Computed values

Task: estimate the AM05 result for GaAlGeO5 (#7).
Answer: calculated width of the largest electronic gap close to E_F 2.851 eV and calculated ε(lowest unoccupied) − ε(highest occupied) 2.851 eV